Simulation summary

Task: estimate the LDA result for the (001) surface of MnGe [P213] (9.5 Å film).
Answer: E_vac − E_F 4.6 eV

Task: estimate the PBEsol result for a (10-10)-oriented surface of L11 NiCu (4.3 Å thick).
Answer: E_vac − E_F 4.9 eV

Q: What does optB88-vdW give for a (110)-oriented surface of rock-salt YSb (6.5 Å thick)?
A: The E_vac − E_F is 3.8 eV.

Q: What does LDA give for a 2D form of VPBr [No. 186] (thickness of 4 layers) (remark: doubtful)?
A: The E_vac − E_F is 5.4 eV.

Measurements on TiSi2 (Fddd) find a work function of 4 eV.
Q: What does LDA give for a (100)-oriented surface of C54 TiSi2 [No. 70] (3.6 Å thick)?
A: The E_vac − E_F is 4.2 eV.

Task: estimate the LDA result for a (0001)-oriented surface of ordered W0.25Mo0.75 [No. 166] (3.7 Å thick).
Answer: E_vac − E_F 3.9 eV

Q: What does PBE give for a (101)-oriented surface of NiRu [No. 123] (8.5 Å thick)?
A: The E_vac − E_F is 5.1 eV.

Q: What does r2SCAN give for a (11-20)-oriented surface of SrCu2Ga [No. 166] (6.3 Å thick)?
A: The E_vac − E_F is 3.5 eV.

Q: What does PBEsol give for a (11-20)-oriented surface of AgIn [No. 187] (6.4 Å thick)?
A: The E_vac − E_F is 4.0 eV.

Task: estimate the PBE result for a (110)-oriented surface of ordered Zr0.5Ti0.5Si2 [No. 22] (6.4 Å thick).
Answer: E_vac − E_F 4.0 eV

Q: What does r2SCAN give for the (010) surface of MnP-type PdGe [Pnma] (3.5 Å film)?
A: The E_vac − E_F is 4.9 eV.

Task: estimate the PBEsol result for a (010) slab of ordered Ba0.5Sr0.5 (around 13 Å thick, {110} surface in the parent cubic setting).
Answer: E_vac − E_F 2.6 eV

Task: estimate the PBEsol result for a (110)-oriented surface of Heusler Co2ZnGe (4.0 Å thick).
Answer: E_vac − E_F 4.8 eV

Q: What does PBEsol give for a (001)-oriented surface of LaTiGe2 [No. 63] (4.1 Å thick)?
A: The E_vac − E_F is 3.3 eV.

Q: What does PBEsol give for a (010) film of AuSe (about 8 Å thick, with Cu for the outermost Au)?
A: The E_vac − E_F is 4.7 eV.

Q: What does RPBE give for a (001)-oriented surface of B27 TiSi (7.4 Å thick)?
A: The E_vac − E_F is 3.7 eV.

Q: What does LDA give for a (10-10) slab of FeSe (~10 Å thick, outermost Se replaced by Te)?
A: The E_vac − E_F is 4.7 eV.

Task: estimate the PBEsol result for a (111)-oriented surface of AuCu3-type YSn3 (10.7 Å thick).
Answer: E_vac − E_F 3.9 eV

Q: What does PBE give for the (100) surface of WVO4 [Cmmm] (13.3 Å film)?
A: The E_vac − E_F is 4.7 eV.

Q: What does PBEsol give for the (11-20) surface of In3TeSeS [P3m1] (8.3 Å film)?
A: The E_vac − E_F is 4.3 eV.

Task: estimate the LDA result for a (11-20)-oriented surface of ZrMoN2 [No. 187] (6.0 Å thick).
Answer: E_vac − E_F 4.0 eV

Task: estimate the AM05 result for a (110)-oriented surface of TaTiC2 [No. 123] (6.6 Å thick).
Answer: E_vac − E_F 3.5 eV

In experiments on NiSi (Pnma), the work function is 4.82 eV.
Task: estimate the PBE result for a (100)-oriented surface of B31 NiSi (13.0 Å thick).
Answer: E_vac − E_F 4.9 eV

Q: What does PBEsol give for a (100)-oriented surface of Al2Cd [No. 139] (9.1 Å thick)?
A: The E_vac − E_F is 4.0 eV.